{"compound": "m-hafnium oxide", "system": "vacancy–Si complex (v(O)–Si(Hf)), charge state -1, total spin 1/2, O site with CN = 3 (avg. O–Hf 2.08 Å), point group ≈ C1", "method": "HSE06", "net spin on all the Hf atoms [electrons]": 0.22, "net spin on all the O atoms [electrons]": 0.27, "net spin on all the Si atoms [electrons]": 0.51}
{"compound": "HfZrO₄ (HZO)", "space_group": "No. 7", "system": "Ti-for-Hf substitution, polar orthorhombic polymorph, (001) planes occupied alternately by hafnium and zirconium, defect with net charge +1, electron spin 1/2 and symmetry close to C1", "method": "PBEsol on HSE06 geometries", "remark": "a lower, rearranged state exists", "net spin on all the Hf atoms [electrons]": -0.01, "net spin on all the O atoms [electrons]": 1.04, "net spin on all the Ti atoms [electrons]": -0.02, "net spin on all the Zr atoms [electrons]": -0.01}